Q: What does ωB97X-D3(BJ) give for the gas-phase reaction MoF6 + C6H5OH → Mo(OC6H5)F5 + HF (second reactant: a molecular model of a phenolic hydroxyl; surface modeled: an oxidised carbon mask, or a resist)?
A: The Mo-O distance (new bond in the first product) is 1.80 Å, the Mo-O Mayer bond order (new bond in the first product) is 1.08, the Hirshfeld charge on the Mo in the first product is 1.08 e, the H-F distance (new bond in the second product) is 0.93 Å and the H-F Mayer bond order (new bond in the second product) is 0.97.

Task: estimate the r2SCAN-D4//ωB97X-D3(BJ) result for the gas-phase silylation SiHCl3 + Si2H6 → SiH3SiHCl2 + SiH3Cl (remark: not checked against measurements).
Answer: reaction enthalpy at 298 K 10.3 kJ/mol

Task: estimate the HISS result for a single N$_{2}$ molecule in an interstitial position in amorphous InGaZnO$_{4}$ cooled from the melt at 3 K/ps (next to a void, where at charge 0 it settles as molecular N$_{2}$, both N atoms lacking metal bonds, Fermi level at the bottom of the conduction band, N$_{2}$ gas as the reference state) (remark: a learned potential made the glass; not checked against measurements; without dispersion; one site in one model).
Answer: formation energy (charge 0) 1.58 eV

Task: estimate the r2SCAN + transition-state theory with r2SCAN vibrations result for IrSi [Pnma] (off-stoichiometric, +0.2 at.% Ir) (remark: this method missed its lab check on diffusion in compounds; the perfect crystal would probably distort at 0 K; the crystal distorts easily, so it may depend on the cell; may not be converged with the cell's size; a lower path may exist).
Answer: Arrhenius activation energy at 300 °C of the net-transport (not tracer) diffusivity of Ir (along b) 1.21 eV, log10 of the net-transport (not tracer) diffusivity of Ir in cm²/s at 100 °C (along b) -23.3, log10 of the net-transport (not tracer) diffusivity of Ir in cm²/s at 300 °C (along b) -17.6, log10 of the net-transport (not tracer) diffusivity of Ir in cm²/s at 400 °C (along b) -16.0, prefactor of the net-transport (not tracer) diffusivity of Ir (along b) 1e-07 cm²/s and activation volume of the net-transport (not tracer) diffusivity of Ir (along b) 0.78 atomic volumes